Computed values

r2SCAN run on Ta at the Σ9 (221)[1-10] symmetric tilt grain boundary in fcc Ir, substituting on the most open Ir site, one solute atom per 0.89 nm² (remark: this method missed its lab check) finished: solute segregation energy, referenced to a substitutional site in bulk Ir (negative values favour segregation) = 0.02 eV